Calculated properties

crystal, symmetry, system, functional, result
double perovskite Sr2ScNbO6, P21/c, -, r2SCAN, calculated density 5.19 g/cm³; E_hull (compound itself excluded from the hull) -64 meV atom⁻¹; atomisation energy per atom 6.53 eV/atom
rhombohedral ZnBeS2, R3m, -, HSE06+D3, electronic part of the relative permittivity (εel) 5.08; lowest zone-centre optical mode frequency 113 cm⁻¹; top of the phonon spectrum at Γ with the LO–TO correction applied 662 cm⁻¹
orthorhombic ZnAlSbTe(010) surface, Pmn21, -, r2SCAN, ionisation energy 4.96 eV
rhombohedral Ag3BO3, R-3c, -, r2SCAN, theoretical direct band gap 1.35 eV
Sc3PtAl3Ge2, P-62m, -, r2SCAN, ΔEf -0.95 eV/atom
gamma-Bi2MoO6, -, -, r2SCAN+rVV10, ΔEf -1.80 eV/atom
CsGdBeTe3, Cmcm, -, HSE06, theoretical direct band gap 2.15 eV
tetragonal La3Cu2, I4/mmm, -, r2SCAN, net magnetization 0.13 Bohr magnetons per atom
rhombohedral Mg2MnSnO6, R3, -, HSE06, theoretical direct band gap 4.23 eV; theoretical band-gap energy (incl. SOC) 4.14 eV
tetragonal V3P, P42/n, -, r2SCAN, electron mean free path–resistivity product λρ_0 25.9 10⁻¹⁶ Ω m²; resistivity times electron mean free path along the axis where the product is smallest 24.8 10⁻¹⁶ Ω m²; (ρλ)_max (worst axis) 28.4 10⁻¹⁶ Ω m²; current spin polarisation (positive for majority spin) 0.00 %
trigonal Rh7Pt2, P-31m, -, rev-vdW-DF2, net magnetization 0.00 Bohr magnetons per atom
hexagonal YGaO3, P63cm, -, "a photodiode's simulation (drift-diffusion, with HSE06's gap and AMSET on r2SCAN's bands)", photodiode 3 dB bandwidth 20.71 GHz; product of 3 dB bandwidth and QE 20.71 GHz; J_sat 3476.0 A/cm²; photodiode quantum efficiency (QE) at 213 nm 100 %
hexagonal U2Co3Si(10-13) surface, P63/mmc, -, r2SCAN, surface energy 2.20 J/m2
rhombohedral MgMnN2, R-3m, -, r2SCAN, calculated density 4.92 g/cm³; E_hull (compound itself excluded from the hull) -170 meV atom⁻¹; atomisation energy per atom 4.48 eV/atom
orthorhombic MgHg2Se3, Imm2, "temperature: 300, grain: 20, mass of: Hg, mass: 112.4", "Boltzmann equation in r2SCAN, with Hg's mass set to 112.4", average frequency-normalised phonon broadening at 300 K from Boltzmann transport in r2SCAN with a modified mass for one element 8.66 %
TlBr2, Pnna, -, G0W0 from r2SCAN, onset energy of fast electron-initiated impact ionization (G0W0) 9.29 eV; theoretical G₀W₀ bandgap Eg entering the impact ionisation rates 4.18 eV; fast impact ionisation onset E_onset for holes (G₀W₀) 5.2 eV; hot-electron lifetime 15 eV above the conduction band edge (G0W0) 1.15 fs